Computed values

Formula, Space group, Case, Method, Electronic DOS in a window of about ±0.4 eV centered on the Fermi energy [states/eV per atom]
WPt5, R32, "neutral Pt-site vacancy (V_{Pt}) (next to 9 Pt and 3 W), 24-atom cell", SOGGA, 0.833